[ωB97M(2) with measured sublimation enthalpies and rev-vdW-DF2's formation energy of the solid] reaction Mo((CH3)3CN)2(N(CH3)2)2(g) + 4 Si2Cl6(g) → MoSi2(s) + 6 SiCl4(g) + 2 CH3C(CH2)CH3(g) + 2 CH3NCH2(g) + 2 H2(g) + N2(g) (remark: the same calculation in ωB97M-V missed its lab check): reaction enthalpy at 298 K = 0.27 eV
[RPBE//r2SCAN+rVV10] clean (112̄0)-oriented AlN surface, neutral Mg atom on Al's site, 1.07 nm² cell (remark: r2SCAN+rVV10 missed its lab check; a state is metallic, and so sensitive to the k-mesh): segregation energy from the fifth atomic layer to the third atomic layer (negative if favourable) = -0.15 eV
[HSE06 ΔSCF] SiO₂ on (001)-oriented Si₀.₅Ge₀.₅ strained to match the silicon lattice, Si atom (bonded to 4 O at 1.53 to 1.69 Å; 1.5 Å from the defect's centre; 4.0 Å into the amorphous SiO2 from the interface) at an O dangling bond (backed by one Si) (charge -1; 5.5 Å into the amorphous SiO2 from the interface) in a stack (remark: atoms' shifts narrowly missed their lab check; one small model of the interface; the alloy is an ordered stand-in; the frozen core made Si's shifts 12% too large in test molecules): core-level Si 2p binding-energy shift (relative to the same atom without the defect) = -2.72 eV
[DD-PBE0 on HSE06 geometries] boron nitride in F4̄3m, cubic, vacancy–S defect pair (V_B–S_N), charge -1, spin 1/2, about C3v symmetry, nucleus: N with 4 B at 1.55 to 1.60 Å, 4.81 Å from the atom with the most spin, mean of 3 alike: isotropic ¹⁴N hyperfine coupling a = 3.40 MHz, axial ¹⁴N hyperfine coupling b (A∥ = a + 2b) = 0.80 MHz, quadrupole coupling eQVzz/h of ¹⁴N = -0.25 MHz, net spin on the atom (in its Voronoi cell) = 0.013 electrons
[ωB97M-V/C-PCM//B3LYP-D4] TiF₃-NHTi(OH)₃ + HF₂⁻ reaction in water (Ti–N cleavage, cluster model of an oxidized Ti nitride surface), 3 further explicit waters, etchant at 1 mol/L, an alternative to the lowest path found, a path on which the metal first binds the new group (remark: this method missed its lab check; rough, as a constrained structure stands in for a saddle; the metal has fewer neighbors than in many solids, so may react far more easily than its film; the metal may hold too few waters; ωB97M-V's barriers on metals are below measured ones; forms with a further bridge, which can be much lower, were left out): Gibbs energy barrier at 25 °C (largest rise from the reactants or any minimum reached first) = 57.9 kJ/mol
[DD-r2SCAN + one-dimensional multiphonon theory with HSE06 coupling] rutile TiO2 in P42/mnm, Ir on Ti's site, net spin 1 μB at charge 0 and 0 μB at charge -1 (remark: depends on the cell's size; the host also self-traps holes; other routes probably dominate; such values missed their lab check badly, and real capture can be far faster): direct multiphonon capture cross-section at 300 K (hole capture at charge -1) = 1.1e-20 cm²
[r2SCAN+rVV10] MgZnSe₂ in P4̄m2, tetragonal, Na atom occupying a Zn lattice site, an ordered alloy: unpaired electrons (charge 0) = 1, unpaired electrons (charge -1) = 0.0
[PBEsol ΔSCF on r2SCAN geometries] m-HfO₂(010) between W(110) electrodes, added N atom (bonded to 3 W at 2.10 to 2.19 Å and 2 Hf at 2.13 to 2.39 Å; 1.5 Å outside the electrode's outer plane) at N on O's site (1.5 Å outside the electrode's outer plane) in a stack (remark: atoms' shifts narrowly missed their lab check; one small model of the interface; atoms move off their sites; the oxide's binding energies are probably too high): core-level N 1s binding energy (from the Fermi level, calibrated to one measured line) = 397.49 eV
[LAK on r2SCAN geometries] a-InGaZnO₄ at a low density of 4.75 g/cm³, O atom (bonded to 2 In and 2 Zn; 3.70 Å from the defect) at interstitial H (charge +1; as a hydroxyl; nearest metals Ga at 2.4 Å, Zn at 2.6 Å, In at 2.7 Å, Ga at 3.2 Å and Zn at 3.3 Å) (remark: such values missed their lab check; a learned potential made the glass; includes a lasting rearrangement of the glass): quadrupole coupling C_Q of ¹⁷O = 2.03 MHz
[PBEsol on HSE06 geometries] Si(110) with an overlayer of SiO₂, Si dangling bond (backed by three Si, a centre of the Pb family) with added F (charge 0; 0.1 Å into the Si from the interface; nearest its centre are F at 0.8 Å, Si at 0.8 Å and Si at 2.6 Å) in a stack (remark: atoms' shifts narrowly missed their lab check; one small model of the interface): initial-state O 1s binding-energy shift caused by the defect (one atom 3.9 Å from the defect's centre) = -0.02 eV, initial-state Si 2p binding-energy shift caused by the defect (one atom 4.0 Å from the defect's centre) = -0.04 eV, initial-state Si 2p binding-energy shift caused by the defect (mean over 2 atoms 4.4 Å from the defect's centre) = 0.02 eV
[harmonic transition-state theory on RPBE//rev-vdW-DF2] H loss from adsorbed Si₂H₆ to give SiH₃SiH₂* and H* on the Co/Si termination of CoSi(100) after preadsorption of 3.4 CO/nm², 1.17 nm² cell (remark: it may split as it lands; no saddle was found on the path): log10 of the forward rate constant in s⁻¹ (200 °C) = 12.8, log10 of the forward rate constant in s⁻¹ (300 °C) = 12.9, log10 of the forward rate constant in s⁻¹ (400 °C) = 12.9
[optB88-vdW//rev-vdW-DF2] the reaction CH2CCH(CH2)O* → CH2CH(O)CCH* + H* on Ir(100) (remark: the same calculation in rev-vdW-DF2 missed its lab check): activation barrier from the adsorbed reactant = 0.45 eV